DFT results

Calculations on a two-dimensional structure of ScSbSe2Te (strained +1% along both in-plane axes) with PBEsol yield an energy relative to the unstrained cell of 1.520 meV/atom and a mean in-plane stress, positive in tension of 0.861 N/m. Calculations on Si3Ge2Sn (Imm2) (uniaxially strained by -0.8% along [100]) with LDA yield an energy relative to the unstrained cell of 0.641 meV/atom and a uniaxial stress, positive in tension of -1.142 GPa. Calculations on Cd2GeSiO6 (R3) (+2.4% strain along [0001], no Poisson relaxation) with r2SCAN yield an energy relative to the unstrained cell of 4.919 meV/atom and a uniaxial stress, positive in tension of 5.924 GPa. With PBEsol, we obtain for InS (Pnnm) (shear strain of +4.5% between the [100] and [001] directions) an energy relative to the unstrained cell of 2.975 meV/atom and a shear stress of 0.913 GPa. Calculations on SiGe7 (Pmm2) (biaxial ε∥ = +2%, (100) plane) with GFN1-xTB (tight binding) yield an energy relative to the unstrained cell of 6.870 meV/atom and a mean in-plane stress, positive in tension of 2.282 GPa. Calculations on a sheet of Cd2ZnCl6 (+2.4% biaxial strain in its plane) with PBE+D3 yield an energy relative to the unstrained cell of 6.636 meV/atom and a mean in-plane stress, positive in tension of 1.076 N/m. Calculations on MgZn3O4 (P3m1) (biaxial ε∥ = -1.2%, (0001) plane) with PET-OMAD-S+D3(BJ) (machine-learned potential) yield an energy relative to the unstrained cell of 2.268 meV/atom and a mean in-plane stress, positive in tension of -2.615 GPa. Calculations on HfZrO4 (P-4m2) (uniaxially strained by -0.8% along [110]) with PET-OMat-S+D3(BJ) (machine-learned potential) yield an energy relative to the unstrained cell of 0.970 meV/atom and a uniaxial stress, positive in tension of -3.452 GPa. Calculations on Cd2Hg2SeSTe2 (Pmm2) (biaxial ε∥ = -1.5%, (010) plane) with Stillinger-Weber (force field) yield an energy relative to the unstrained cell of 3.184 meV/atom and a mean in-plane stress, positive in tension of -1.138 GPa. Calculations on B2 CuZr (biaxial ε∥ = -1.5%, (111) plane) with PET-OMat-S (machine-learned potential) yield an energy relative to the unstrained cell of 4.441 meV/atom and a mean in-plane stress, positive in tension of -2.706 GPa. With PBE, we obtain for In2AsSb (P-4m2) (biaxial ε∥ = -2.25%, (100) plane) an energy relative to the unstrained cell of 8.810 meV/atom and a mean in-plane stress, positive in tension of -1.943 GPa. Calculations on HfZr (P-6m2) (-3% biaxial strain in the (0001) plane) with PET-OMat-S (machine-learned potential) yield an energy relative to the unstrained cell of 23.88 meV/atom and a mean in-plane stress, positive in tension of -5.591 GPa. Calculations on In2Ga3AlAs6 (P3m1) (biaxial ε∥ = +0.5%, (0001) plane) with LDA yield an energy relative to the unstrained cell of 0.535 meV/atom and a mean in-plane stress, positive in tension of 0.708 GPa. Calculations on CdZn2S3 (P3m1) (-2.4% uniaxial strain along [1-100]) with Stillinger-Weber (force field) yield an energy relative to the unstrained cell of 3.735 meV/atom and a uniaxial stress, positive in tension of -2.213 GPa. Calculations on H2TeO4 (P212121) (biaxial ε∥ = -2.25%, (001) plane) with r2SCAN+D3(BJ) yield an energy relative to the unstrained cell of 2.508 meV/atom and a mean in-plane stress, positive in tension of -1.342 GPa. With PET-OMAD-S+D3(BJ) (machine-learned potential), we obtain for ZnGeN2 (P3m1) (biaxial ε∥ = +2.4%, (10-10) plane) an energy relative to the unstrained cell of 11.89 meV/atom and a mean in-plane stress, positive in tension of 7.033 GPa. Calculations on KLiTa2O6 (Pmm2) (+1.6% strain along [010], no Poisson relaxation) with PBE yield an energy relative to the unstrained cell of 3.316 meV/atom and a uniaxial stress, positive in tension of 5.408 GPa. Calculations on LaZn5 (P6/mmm) (-2.4% equibiaxial strain in (0001), other strain components zero) with SevenNet-0 (machine-learned potential) yield an energy relative to the unstrained cell of 10.35 meV/atom and a mean in-plane stress, positive in tension of -3.943 GPa. Calculations on TiMoN2 (P-6m2) (biaxial ε∥ = -3%, (10-10) plane) with PET-OMat-S (machine-learned potential) yield an energy relative to the unstrained cell of 39.48 meV/atom and a mean in-plane stress, positive in tension of -22.65 GPa. With PBE, we obtain for Ge2SiN4 (P21/m) (biaxial ε∥ = -2.4%, (010) plane) (remark: doubtful) an energy relative to the unstrained cell of 20.41 meV/atom. With CHGNet 0.3.0 (machine-learned potential), we obtain for Ru4Ir (P-3m1) (uniaxially strained by -0.5% along [0001]) an energy relative to the unstrained cell of 0.240 meV/atom and a uniaxial stress, positive in tension of -1.004 GPa. With PBE+D3, we obtain for S (P3121) (+0.75% biaxial strain in the (0001) plane) an energy relative to the unstrained cell of 0.147 meV/atom and a mean in-plane stress, positive in tension of 0.089 GPa. With GFN1-xTB (tight binding), we obtain for RuCo4Si10 (R-3m) (uniaxially strained by +3% along [0001]) an energy relative to the unstrained cell of 3.442 meV/atom and a uniaxial stress, positive in tension of 2.848 GPa. With PBE, we obtain for Ba2HfPbO6 (P4/mmm) (+4.5% strain along [100], no Poisson relaxation) an energy relative to the unstrained cell of 20.70 meV/atom and a uniaxial stress, positive in tension of 8.913 GPa.